DFT results

compound, symmetry, case, theory, remark, result
a-SiO₂ with a surface OH coverage of 4.1 per nm², -, "reaction O-[C3H9Si]* + AlMe2(OiPr) → O-AlMe(OiPr)* + [C3H9Si]Me (AlMe2(OiPr) = isopropoxodimethylaluminium) at a full inhibitor layer of (dimethylamino)trimethylsilane (bound by SiMe3(NMe2) + H* → SiC3H9* + C2H7N; 2.8 per nm²), less one molecule per cell,, 1.45 nm² supercell", optB88-vdW//r2SCAN+rVV10, not checked against measurements; one patch of a glass that a learned potential made; the slab has a lower form, "transition-state level, with the zero of energy at the separated reactants 0.49 eV; activation energy E_a referenced to the adsorbed state 1.67 eV; ΔE, separated reactants → adsorbed products -1.41 eV; reaction energy between isolated reactants and isolated products -1.27 eV"
SrSn₄, Cmcm, r2SCAN-optimized geometry with lattice parameters a < c < b, LAK + Boltzmann transport with a constant mean free path, the same calculation in r2SCAN missed its lab check, apparent carrier conc. n_Hall at 295 K (from magnitude of avg. R_H) 5.10 ×10²² cm⁻³; Hall mobility per nanometre of carrier mean free path (T = 295 K) 0.824 cm²/Vs
gaseous Sn(GeH3)Cl3⁺, -, "doublet, cation of: trichloro(germyl)tin", ωB97X-D3(BJ), -, Hirshfeld atomic charge of Sn 0.59 e; Hirshfeld charge on the germyl ligand 0.51 e; partial charge per Cl atom (Hirshfeld) -0.03 e; integrated spin density on the Sn atom (Hirshfeld partitioning) 0.24; Hirshfeld spin population on the germyl ligand 0.45; Hirshfeld spin density on each chlorine atom 0.10
hydroxylated monoclinic HfO₂(001) (bridging OH density 7.6 nm⁻²), -, "band of the bend of OH bonded to two Hf (the 3rd highest in wavenumber of 3 such; 2 modes per cell) at the reacting site after the step O-H* + SiMe3(NMe2) → O-SiMe3* + HNMe2, cell area 1.1 nm²", r2SCAN+rVV10, such values missed their lab check in r2SCAN+rVV10; the product may have lower forms, intensity-weighted harmonic frequency ΣI_iω_i/ΣI_i 705 1/cm; vibrational wavenumber in the harmonic approximation with hydrogen exchanged for deuterium 534 1/cm
fluorite-type PtSn2, Fm-3m, r2SCAN structure, r2SCAN with spin–orbit coupling, -, ⟨v_F⟩ 9.34 ×10⁵ m/s
gas-phase reaction C6H6 → cyclo[CCHCHCHCHCH] + H, -, -, r2SCAN+rVV10//PBE0-D3(BJ), -, enthalpy change for the reaction at 298 K 447.8 kJ mol⁻¹
zirconium dioxide, P4₂/nmc, cobalt in an interstitial position, DFT-r2SCAN, -, "Q_Bader(Co), q = +7 1.70 e; Q_Bader(Co), q = +6 1.58 e; Q_Bader(Co), q = +5 1.36 e; Q_Bader(Co), q = +3 1.35 e; Q_Bader(Co), q = +2 1.21 e; Q_Bader(Co), q = +1 0.86 e"
V_O in a-In-Zn-O (In:Zn = 1:2), -, "N = 156 atoms, sample 6, E_F − E_CBM = 0, with respect to ½O₂", DFT-HSE06, a learned potential made the glass; not checked against measurements, "E_form (q = +2, most stable site) 2.03 eV; E_form (q = 0, most stable site) 2.83 eV"
a-SiO₂ on a-InGaZnO₄ (model 2), -, "O vacancy with added 2 F (charge 0; 2.9 Å into the amorphous InGaZnO4 from the interface; nearest its centre are F at 1.1 Å, F at 1.3 Å and Ga at 2.0 Å) in a stack", PBEsol on HSE06 geometries, atoms' shifts narrowly missed their lab check; one small model of the interface; includes a wider rearrangement of the stack, defect-induced initial-state Ga 2p core-level shift for one atom 2.0 Å from the defect center 0.26 eV; defect-induced initial-state Zn 2p core-level shift for one atom 2.2 Å from the defect center 0.11 eV; defect-induced initial-state Ga 2p core-level shift for one atom 2.4 Å from the defect center 0.34 eV; defect-induced initial-state O 1s core-level shift for one atom 2.8 Å from the defect center 0.32 eV; defect-induced initial-state O 1s core-level shift for one atom 2.9 Å from the defect center 0.12 eV; defect-induced initial-state O 1s core-level shift for one atom 3.0 Å from the defect center 0.01 eV
single F-for-O substitution in an amorphous InGaZnO₄ model obtained by cooling at 3 K ps⁻¹, -, "site bonds in the undoped host: Ga–O 1.82 Å, Zn–O 1.91 Å, In–O 2.07 Å, E_F = E_VBM + E_g, atomic references ½F₂ and ½O₂", HISS, "a learned potential made the glass; not checked against measurements; one site in one model; the ion has left its site, so it's more like an interstitial near a neutral vacancy; includes a lasting rearrangement of the glass", charged-state formation energy (q = -1) 0.62 eV
gas-phase dissociative electron attachment e⁻ + B(iPr)Cl2 → B(iPr)Cl + Cl⁻, -, -, CCSD(T)//ωB97X-D3(BJ), not checked against measurements, reaction threshold energy from thermochemistry at 0 K 1.67 eV
reaction Rh(MeCp)(chd)* + O* → Rh(cyclo[C(CH2)CHCHCHCH])(chd)* + OH* on Rh(111), -, "chd: 1,3-cyclohexadiene", optB88-vdW//rev-vdW-DF2, this method puts whole depositions too far uphill, Δ_rE for separately adsorbed species -1.91 eV
CH₂N* → HCN* + H* on Cu(111), -, -, harmonic transition-state theory on r2SCAN+rVV10//rev-vdW-DF2, the same calculation in rev-vdW-DF2 missed its lab check on barriers, "log10 of the forward rate coefficient in s⁻¹ at 200 °C 2.6; log10 of the forward rate coefficient in s⁻¹ at 300 °C 4.6; log10 of the forward rate coefficient in s⁻¹ at 400 °C 6.0; lg(k_rev/s⁻¹) at 300 °C, site-normalised, unit coverages 7.6"
HfO2/SiO2 on Si(001), -, "interstitial H (charge 0; spin moment 1 μB; 0.2 Å into the Si from the Si/SiO2 interface at the channel's upper face; nearest its centre are H at 0.0 Å, Si at 1.5 Å and Si at 2.4 Å) in a stack", PBEsol on HSE06 geometries, atoms' shifts narrowly missed their lab check; one small model of the interface, "defect-induced initial-state Si 2p core-level shift for one atom 1.5 Å from the defect center -0.27 eV; defect-induced initial-state Si 2p core-level shift for one atom 2.4 Å from the defect center -0.14 eV; defect-induced initial-state O 1s core-level shift for one atom 2.4 Å from the defect center -0.22 eV; defect-induced initial-state O 1s core-level shift for one atom 2.6 Å from the defect center 0.10 eV; defect-induced initial-state Si 2p binding-energy shift for one atom 3.3 Å from the defect center (lower-valued of 2 site types at that distance) -0.03 eV; defect-induced chemical shift of the silicon 2p binding energy (initial state, one atom, higher-valued of 2 environments at 3.3 Å from the defect centre) 0.06 eV"
tausonite (STO), -, strontium-site aluminum, DD-RSH-CAM, this method missed its lab check on levels, ZPL (h⁺ capture at q = 0) 3.91 eV; E_rel (h⁺ capture at q = 0) 1.15 eV; mean energy of the phonons coupled to hole capture by a centre of charge 0 82 meV; lower limit on the Huang–Rhys factor for hole capture by a center of charge 0 14.1; classical nonradiative hole-trapping barrier (defect charge 0 before capture) 1.65 eV; emission maximum assuming radiative hole capture by a center of charge 0 2.75 eV
reaction HfF₄(C₂H₄)(g) → HfF₃(C₂H₄)(g) + F(g), -, -, ωB97M-V//ωB97X-D3(BJ), not checked against measurements, BDE at 0 K 6.12 eV